Compound, Space group, Method, Calculated band gap [eV]
ScY3C2Se2, "P3m1, no. 156", HISS, 0.74
GaZn2AgSe4, "Fmm2, no. 42", DD-RSH-CAM, 2.10